Q: What does HSE06 on r2SCAN geometries give for an In atom (bonded to 5 O; 3.48 Å from the defect) at an O vacancy holding one H (charge -1; as H on metal; the missing O was bonded to 4 In; nearest metals In at 1.7 Å, In at 1.9 Å, In at 2.6 Å, In at 2.6 Å and In at 4.0 Å) in In-Ga-Zn oxide (amorphous, 10:1:1 metal atomic ratio) (remark: such values missed their lab check, which had only other elements; a learned potential made the glass; it may ionize in a larger cell; metals trap two of the electrons, and in HSE06 such forms are almost never as stable as charge +1)?
A: The C_Q (e²qQ/h) of ¹¹⁵In is 148 MHz.

Task: estimate the r²SCAN result for an In atom (bonded to 5 O; 2.85 Å from the defect) at interstitial H (charge -1; as a hydroxyl; nearest metals Zn at 2.5 Å, Zn at 2.6 Å, Zn at 2.7 Å, Zn at 2.7 Å and Zn at 2.8 Å) in amorphous InZnO_x (In/Zn = 1/3) (remark: such values missed their lab check, which had only other elements; a learned potential made the glass; it may ionize in a larger cell; metals trap two of the electrons, and in HSE06 such forms are almost never as stable as charge +1; includes a lasting rearrangement of the glass).
Answer: C_Q (e²qQ/h) of ¹¹⁵In 149 MHz and EFG asymmetry parameter η 0.77

Task: estimate the LAK on r2SCAN geometries result for an In atom (bonded to 5 O; 2.67 Å from the defect) at an O vacancy (charge +2; the missing O was bonded to 2 In and 2 Zn; nearest metals In at 2.4 Å, In at 2.7 Å, Zn at 2.7 Å, Zn at 2.7 Å and Zn at 2.7 Å) in amorphous In-Zn oxide (In:Zn = 1:1) (remark: such values missed their lab check, which had only other elements; a learned potential made the glass).
Answer: C_Q (e²qQ/h) of ¹¹⁵In -212 MHz

Task: estimate the HSE06 on r2SCAN geometries result for an In atom (bonded to 6 O at 2.09 to 2.31 Å) in amorphous In-Ga oxide (In:Ga = 2:1) (defect-free, quenched sample 5) (remark: such values missed their lab check, which had only other elements; a learned potential made the glass).
Answer: C_Q (e²qQ/h) of ¹¹⁵In 164 MHz

Q: What does HSE06 on r2SCAN geometries give for an In atom (neighbours O at 2.10, 2.12, 2.13 and 2.23 Å; H at 1.84 Å; nearest metal In at 3.14 Å; 1.84 Å from the defect) at interstitial H (charge -1; as H on metal; nearest metals In at 1.8 Å, In at 2.0 Å, In at 3.1 Å, In at 3.2 Å and In at 3.2 Å) in amorphous In₂O₃ (a-In₂O₃) (remark: such values missed their lab check, which had only other elements; a learned potential made the glass; usually not the lowest form at this charge)?
A: The C_Q (e²qQ/h) of ¹¹⁵In is 279 MHz and the EFG asymmetry parameter η is 0.46.

Task: estimate the HSE06 on r2SCAN geometries result for an In atom (bonded to 4 O at 2.00 to 2.10 Å) (the higher in coupling of 2 such) in In-Ga-Zn oxide (amorphous, 2:1:2 metal atomic ratio) (melt-quench model no. 6, without defects) (remark: such values missed their lab check, which had only other elements; a learned potential made the glass).
Answer: C_Q (e²qQ/h) of ¹¹⁵In 258 MHz

Task: estimate the LAK on r2SCAN geometries result for an In atom (bonded to 5 O and 1 H; to 5 O without the defect; 2.23 Å from the defect) at interstitial H (charge -1; as H on metal; nearest metals In at 1.8 Å, In at 2.2 Å, In at 2.5 Å, Ga at 3.0 Å and Ga at 3.2 Å) in amorphous InGaO_x (In/Ga = 1/1) (remark: such values missed their lab check, which had only other elements; a learned potential made the glass; usually not the lowest form at this charge).
Answer: C_Q (e²qQ/h) of ¹¹⁵In 265 MHz

Q: What does r²SCAN give for an In atom (bonded to 6 O at 2.13 to 2.27 Å) in amorphous InGaO_x (In/Ga = 3/1) (melt-quench model no. 8, without defects) (remark: such values missed their lab check, which had only other elements; a learned potential made the glass)?
A: The C_Q (e²qQ/h) of ¹¹⁵In is -147 MHz and the EFG asymmetry parameter η is 0.76.

Task: estimate the HSE06 on r2SCAN geometries result for an In atom (bonded to 5 O; 3.77 Å from the defect) (the higher in coupling of 2 such) at interstitial H (charge -1; as H on metal; nearest metals Ga at 1.6 Å, In at 2.0 Å, Zn at 3.0 Å, Ga at 3.1 Å and In at 3.5 Å) in amorphous In-Ga-Zn oxide (In:Ga:Zn = 2:3:1) (remark: such values missed their lab check, which had only other elements; a learned potential made the glass; usually not the lowest form at this charge; includes a lasting rearrangement of the glass).
Answer: C_Q (e²qQ/h) of ¹¹⁵In 190 MHz

Task: estimate the HSE06 on r2SCAN geometries result for an In atom (bonded to 6 O; 3.97 Å from the defect) at interstitial H (charge +1; as a hydroxyl; nearest metals Zn at 2.5 Å, In at 2.6 Å, In at 2.6 Å, In at 3.0 Å and Zn at 3.2 Å) in amorphous InZnO_x (In/Zn = 5/1) (remark: such values missed their lab check, which had only other elements; a learned potential made the glass).
Answer: C_Q (e²qQ/h) of ¹¹⁵In 150 MHz

Q: What does HSE06 on r2SCAN geometries give for an In atom (bonded to 6 O; 3.75 Å from the defect) at interstitial H (charge -1; as H on metal; nearest metals Ga at 1.7 Å, In at 1.9 Å, Ga at 3.1 Å, Ga at 3.2 Å and In at 3.2 Å) in amorphous InGaO_x (In/Ga = 1/2) (remark: such values missed their lab check, which had only other elements; a learned potential made the glass; usually not the lowest form at this charge; includes a lasting rearrangement of the glass)?
A: The C_Q (e²qQ/h) of ¹¹⁵In is 218 MHz.

Task: estimate the r²SCAN result for an In atom (bonded to 5 O at 2.07 to 2.18 Å) in amorphous InZnO_x (In/Zn = 2/1) (melt-quench model no. 3, without defects) (remark: such values missed their lab check, which had only other elements; a learned potential made the glass; the sign means little, as η is near 1).
Answer: C_Q (e²qQ/h) of ¹¹⁵In 234 MHz and EFG asymmetry parameter η 0.91